Simulation summary

| formula | space group | case | functional | surface formation energy [J/m^2] |
|---|---|---|---|---|
| (0001)-oriented Tc$_2$H surface | P-3m1 | terminated at a different atomic plane | r2SCAN+rVV10 | 2.4 |
| (20-21)-oriented Ba$_2$Rh$_9$B$_6$ surface | P6/mmm | - | r2SCAN | 1.7 |
| (001)-oriented TaNi$_2$ surface | I4/mmm | spin-restricted | PBE | 2.4 |
| ThCu2P2 | P-3m1 | (10-11) surface | r2SCAN+rVV10 | 0.9 |